Computed values

B3LYP predicts that BaAg2SnSe4 (barium silver tin selenide) (I222) has a calculated gap between filled and empty levels of 1.475 eV.

mBJ predicts that V_{Si} (q = 0) in β-WSi2 (periodic cell with 27 atoms) has a calculated gap between filled and empty levels of 0.000 eV.

LDA gives In5P4As (R3m) a calculated gap between filled and empty levels of 0.089 eV.

r2SCAN+rVV10 predicts that Fe_{Ga} (site 2 of 3) in In2Ga3PAs4 (Cm) (1-in-9 replacement) has a calculated gap between filled and empty levels of 0.074 eV.

GGA-PBE predicts that As substituting for Si in Li2MgSi (P-43m) (1 in 8) has a calculated gap between filled and empty levels of 0.000 eV.

LDA gives V_{In} (q = 0) (site 1 of 3) in In5Al2N7 (indium aluminum nitride) (C2) (periodic cell with 28 atoms) a calculated gap between filled and empty levels of 0.039 eV.

revPBE gives Hf_{i} (q = 0) in HfSnS2Se2 (Pm) (periodic cell with 24 atoms) a calculated gap between filled and empty levels of 0.000 eV.

r²SCAN gives Cd_{In} in hexagonal InN (25% Cd-doped) a calculated gap between filled and empty levels of 0.000 eV.

GFN1-xTB (tight binding) predicts that C_{Si} (site 2 of 2) in R8 Si (R-3) (1-in-32 replacement) has a calculated gap between filled and empty levels of 0.000 eV.

GGA-PBE gives Hg substituting for In (site 2 of 2) in In2AlP3 (P3m1) (25% Hg) a calculated gap between filled and empty levels of 0.000 eV.

PBE+D3(BJ) gives a neutral Bi vacancy (site 4 of 4) in Bi4InSbTe9 (P1) (30-atom cell) a calculated gap between filled and empty levels of 0.000 eV.

PBE+D3(BJ) predicts that Ge_{In} (site 2 of 3) in In3GaSe4 (indium gallium selenide) (P3m1) (16.7% Ge-doped) has a calculated gap between filled and empty levels of 0.000 eV.

r2SCAN+rVV10 gives V_{Si} (q = 0) (site 1 of 6) in Ge2Si3 (Imm2) (periodic cell with 30 atoms) a calculated gap between filled and empty levels of 0.000 eV.

GGA-PBEsol gives As_{Se} in wurtzite ZnSe (P63mc) (+0.75% biaxial strain in the (0001) plane, 1/18 doping) a calculated gap between filled and empty levels of 0.000 eV.

LDA gives B_{Sn} in beta-Sn3N4 (1-in-12 replacement) a calculated gap between filled and empty levels of 0.000 eV.

HSE predicts that Fe_{Cd} in CdCr2S4 (cadmium chromium sulfide) (I41/amd) (1-in-4 replacement) has a calculated gap between filled and empty levels of 1.962 eV, a net spin moment of the cell of 28 μB and a largest spin moment on one atom of 3.545 μB.

LDA gives InGaPSb (P3m1) (under -2.4% of biaxial strain in the (0001) plane (on the ordered crystal's own axes)) a calculated gap between filled and empty levels of 0.000 eV.

r²SCAN gives V_{Al} (q = 0) (site 1 of 2) in Al2BAs3 (P3m1) (periodic cell with 24 atoms) a calculated gap between filled and empty levels of 0.000 eV.

LDA gives Ga_{Si} (site 9 of 9) in GeSi3 (P3m1) (11.1% Ga-doped) a calculated gap between filled and empty levels of 0.000 eV.

LAK gives N substituting for O (next to 1 Hf and 1 Ti) in HfGeTi2O8 (P3) (4.17% N) (remark: doubtful: the run may have ended in a false, metastable or unconverged electronic or spin state) a calculated gap between filled and empty levels of 0.000 eV.

GGA-PBEsol gives Mg substituting for Ga in GaIn3N4 (P-43m) (1 in 4) a calculated gap between filled and empty levels of 0.000 eV.

r2SCAN+D3(BJ)-ATM predicts that TiSnS3Se (P3m1) has a calculated gap between filled and empty levels of 0.119 eV.

PBE+D3(BJ) gives Ge_{Sb} in BiSbSeTe2 (R3m) (25% Ge-doped) a calculated gap between filled and empty levels of 0.000 eV.

PBEsol0 gives Ti_{Al} (next to 1 As and 3 P) in GaAl3P2As2 (P1) (1-in-12 replacement) a calculated gap between filled and empty levels of 2.362 eV, a net spin moment of the cell of 1 μB and a largest spin moment on one atom of 0.847 μB.

HSEsol predicts that Si_{N} (site 2 of 7) in In5GaAlN7 (indium gallium aluminum nitride) (Cm) (1-in-21 replacement) has a calculated gap between filled and empty levels of 0.000 eV.

rev-vdW-DF2 predicts that S_{i} (q = 0) in MoSeS (P-3m1) (biaxially strained by +3.6% in the (0001) plane (ordered-cell indices), supercell of 24 atoms) (remark: doubtful: the cells may differ in a second way, such as a distortion that only some of them made, so their differences needn't come from the stated change) has a calculated gap between filled and empty levels of 0.000 eV.

optB88-vdW gives Te_{i} (q = 0) in WMoTe4 (tungsten molybdenum telluride) (P-6m2) (biaxial ε_∥ = -1.5% on (0001), 24 atoms/cell) a calculated gap between filled and empty levels of 0.000 eV.

RPBE gives In5AlN6 (P3m1) a calculated gap between filled and empty levels of 0.134 eV.

GGA-PBE predicts that KMo3S3 (potassium molybdenum sulfide) (P63/m) has a calculated gap between filled and empty levels of 0.000 eV.

PBE+D3(BJ) predicts that a neutral W vacancy (site 3 of 3) in W3MoSe8 (Pmm2) (24-atom cell) has a calculated gap between filled and empty levels of 0.000 eV.

revPBE gives Si_{P} (site 4 of 5) in In6P5Sb (P1) (1-in-15 replacement) a calculated gap between filled and empty levels of 0.000 eV.

PBE+D3(BJ) predicts that I_{S} in molybdenite (MoS2) (P63/mmc) (25% I-doped) has a calculated gap between filled and empty levels of 0.000 eV.